| Crystal | Space group | Functional | Volume per atom [Å^3/atom] |
|---|---|---|---|
| Ba1 Hg5 | No. 191 | r²SCAN | 28.6 |
| C10H17 | No. 2 | r2SCAN+rVV10 | 7.5 |
| Sc4Os3Pb | Im-3m | PBEsol | 17.4 |
| In2UN4 | Fd-3m | r²SCAN | 14.4 |